Computed values

compound; symmetry; method; energy of formation [eV/atom]
Sc3Ni2Al3; P-62m; DFT (r2SCAN); -0.52
Ge2Mo; Pnma, no. 62; DFT (r2SCAN); -0.14